Computed values

[CCSD(T)//PBE0-D3(BJ)] gas-phase reaction Si(SiMe3)F3 → SiF3 + SiMe3: bond dissociation enthalpy at 298 K = 362.2 kJ/mol
[CCSD(T)//PBE0-D3(BJ)] the gas-phase reaction Si(NMe2)3(OiPr) → Si(NMe2)2(OiPr) + NMe2 (remark: not checked against measurements): bond dissociation enthalpy at 298 K = 423.4 kJ/mol
[CCSD(T)//PBE0-D3(BJ)] gas-phase reaction CoCp(CO)(NH3) → CoCp(NH3) + CO (remark: a ground state's spin is unsure; the program warned about an electronic state): bond dissociation enthalpy at 298 K = 121.8 kJ/mol
[r2SCAN-D4//PBE0-D3(BJ)] the gas-phase reaction Mg(CF3)Cl → MgCl + CF3 (remark: not checked against measurements): bond dissociation enthalpy at 298 K = 240.4 kJ/mol
[ωB97M-V//PBE0-D3(BJ)] gas-phase reaction BMe → B + Me (remark: not checked against measurements): bond dissociation enthalpy at 298 K = 398.4 kJ/mol, G(products) − G(reactants) at 298 K and 1 bar = 361 kJ/mol, G(products) − G(reactants) at 500 K and 1 bar = 335 kJ/mol, G(products) − G(reactants) at 700 K and 1 bar = 309 kJ/mol
[ωB97M(2)//PBE0-D3(BJ)] gas-phase reaction NiCp2 → NiCp + Cp (remark: not checked against measurements): bond dissociation enthalpy at 298 K = 365.4 kJ/mol
[ωB97M-V//PBE0-D3(BJ)] gas-phase reaction Rh(hfac)(C2H4)2 → Rh(C2H4)2 + hfac, hfac: hexafluoroacetylacetonato (remark: not checked against measurements; unsure, as CCSD(T) disagrees): bond dissociation enthalpy at 298 K = 386.8 kJ/mol, G(products) − G(reactants) at 298 K and 1 bar = 319 kJ/mol, G(products) − G(reactants) at 500 K and 1 bar = 271 kJ/mol, G(products) − G(reactants) at 700 K and 1 bar = 224 kJ/mol
[ωB97M-V//PBE0-D3(BJ)] the gas-phase reaction Si(vinyl)(NMe2)3 → Si(NMe2)3 + vinyl (remark: not checked against measurements): bond dissociation enthalpy at 298 K = 432.1 kJ/mol, G(products) − G(reactants) at 298 K and 1 bar = 374 kJ/mol, G(products) − G(reactants) at 500 K and 1 bar = 334 kJ/mol, G(products) − G(reactants) at 700 K and 1 bar = 295 kJ/mol
[ωB97M-V//PBE0-D3(BJ)] gas-phase reaction TiCl3(dmae) → TiCl3 + dmae, dmae: 2-dimethylaminoethoxo (remark: not checked against measurements; unsure, as CCSD(T) disagrees): bond dissociation enthalpy at 298 K = 410.1 kJ/mol, G(products) − G(reactants) at 298 K and 1 bar = 346 kJ/mol, G(products) − G(reactants) at 500 K and 1 bar = 302 kJ/mol, G(products) − G(reactants) at 700 K and 1 bar = 260 kJ/mol
[PBE0-D3(BJ)] gas-phase reaction GeCl(NMe2)3 → GeCl(NMe2)2 + NMe2 (remark: not checked against measurements): bond dissociation enthalpy at 298 K = 280.3 kJ/mol, reaction entropy at 298 K and 1 bar = 201 J/(mol K)
[CCSD(T)//PBE0-D3(BJ)] gas-phase reaction BHF2 → BF2 + H (remark: not checked against measurements): bond dissociation enthalpy at 298 K = 455.2 kJ/mol
[ωB97M(2)//PBE0-D3(BJ)] gas-phase reaction BiH2Br → BiH2 + Br (remark: not checked against measurements): bond dissociation enthalpy at 298 K = 248.7 kJ/mol
[PBE0-D3(BJ)] gas-phase reaction Cu(dmap) → Cu + dmap, dmap: 1-dimethylamino-2-propoxo (remark: not checked against measurements): bond dissociation enthalpy at 298 K = 268.8 kJ/mol, reaction entropy at 298 K and 1 bar = 143 J/(mol K)
[PBE0-D3(BJ)] gas-phase reaction Al(vinyl)3 → Al(vinyl)2 + vinyl (remark: not checked against measurements): bond dissociation enthalpy at 298 K = 368.9 kJ/mol, reaction entropy at 298 K and 1 bar = 180 J/(mol K)
[ωB97M-V//PBE0-D3(BJ)] gas-phase reaction Zr(SiH3)(OMe)3 → Zr(SiH3)(OMe)2 + OMe (remark: not checked against measurements): bond dissociation enthalpy at 298 K = 493.6 kJ/mol, G(products) − G(reactants) at 298 K and 1 bar = 443 kJ/mol, G(products) − G(reactants) at 500 K and 1 bar = 405 kJ/mol, G(products) − G(reactants) at 700 K and 1 bar = 368 kJ/mol
[CCSD(T)//PBE0-D3(BJ)] the gas-phase reaction Bi(tBu)3 → Bi(tBu)2 + tBu (remark: not checked against measurements): bond dissociation enthalpy at 298 K = 177.9 kJ/mol
[r2SCAN-D4//PBE0-D3(BJ)] gas-phase reaction Ge(iPrCp)2 → Ge(iPrCp) + iPrCp (remark: not checked against measurements): bond dissociation enthalpy at 298 K = 248.4 kJ/mol
[PBE0-D3(BJ)] gas-phase reaction IrCp(C2H4)2 → Ir(C2H4)2 + Cp (remark: not checked against measurements): bond dissociation enthalpy at 298 K = 353.3 kJ/mol, reaction entropy at 298 K and 1 bar = 203 J/(mol K)
[CCSD(T)//PBE0-D3(BJ)] gas-phase reaction GaHBr2 → GaHBr + Br (remark: not checked against measurements): bond dissociation enthalpy at 298 K = 366.6 kJ/mol
[r2SCAN-D4//PBE0-D3(BJ)] gas-phase reaction WCl2(OH)4 → WCl(OH)4 + Cl: bond dissociation enthalpy at 298 K = 290.5 kJ/mol
[PBE0-D3(BJ)] gas-phase reaction Si(NMe2)3(acac) → Si(NMe2)2(acac) + NMe2, acac: acetylacetonato (remark: not checked against measurements): bond dissociation enthalpy at 298 K = 184.9 kJ/mol, reaction entropy at 298 K and 1 bar = 176 J/(mol K)
[r2SCAN-D4//PBE0-D3(BJ)] gas-phase reaction CuI → Cu + I: bond dissociation enthalpy at 298 K = 276.1 kJ/mol
[CCSD(T)//PBE0-D3(BJ)] gas-phase reaction Nb(iBu)Cl4 → NbCl4 + iBu (remark: not checked against measurements): bond dissociation enthalpy at 298 K = 167.9 kJ/mol
[ωB97M-V//PBE0-D3(BJ)] gas-phase reaction Ti(NMe2)4(PH3) → Ti(NMe2)4 + PH3 (remark: not checked against measurements; a ligand is only loosely held): bond dissociation enthalpy at 298 K = 11.5 kJ/mol, G(products) − G(reactants) at 298 K and 1 bar = -25 kJ/mol, G(products) − G(reactants) at 500 K and 1 bar = -52 kJ/mol, G(products) − G(reactants) at 700 K and 1 bar = -77 kJ/mol
[ωB97M(2)//PBE0-D3(BJ)] the gas-phase reaction Ru(dmp)3 → Ru(dmp)2 + dmp, dmp: 3-dimethylaminopropyl (remark: not checked against measurements): bond dissociation enthalpy at 298 K = 196.7 kJ/mol
[CCSD(T)//PBE0-D3(BJ)] the gas-phase reaction Al(nPr)Cl2 → AlCl2 + nPr (remark: not checked against measurements): bond dissociation enthalpy at 298 K = 331.8 kJ/mol
[CCSD(T)//PBE0-D3(BJ)] gas-phase reaction Ti(GeH3)Cl3 → TiCl3 + GeH3 (remark: not checked against measurements): bond dissociation enthalpy at 298 K = 169.4 kJ/mol
[r2SCAN-D4//PBE0-D3(BJ)] the gas-phase reaction Ge(CF3)4 → Ge(CF3)3 + CF3: bond dissociation enthalpy at 298 K = 278.7 kJ/mol
[ωB97M-V//PBE0-D3(BJ)] gas-phase reaction InBr3(PH3) → InBr3 + PH3 (remark: this method missed its lab check): bond dissociation enthalpy at 298 K = 59.3 kJ/mol, G(products) − G(reactants) at 298 K and 1 bar = 20 kJ/mol, G(products) − G(reactants) at 500 K and 1 bar = -9 kJ/mol, G(products) − G(reactants) at 700 K and 1 bar = -37 kJ/mol
[ωB97M-V//PBE0-D3(BJ)] gas-phase reaction ZrCpF3 → ZrCpF2 + F (remark: not checked against measurements): bond dissociation enthalpy at 298 K = 625.2 kJ/mol, G(products) − G(reactants) at 298 K and 1 bar = 577 kJ/mol, G(products) − G(reactants) at 500 K and 1 bar = 545 kJ/mol, G(products) − G(reactants) at 700 K and 1 bar = 514 kJ/mol
[CCSD(T)//PBE0-D3(BJ)] gas-phase reaction SnH3(vinyl) → SnH3 + vinyl (remark: not checked against measurements): bond dissociation enthalpy at 298 K = 317.4 kJ/mol
[r2SCAN-D4//PBE0-D3(BJ)] gas-phase reaction Ti(NHMe)(NMe2)3 → Ti(NMe2)3 + NHMe (remark: not checked against measurements): bond dissociation enthalpy at 298 K = 343.9 kJ/mol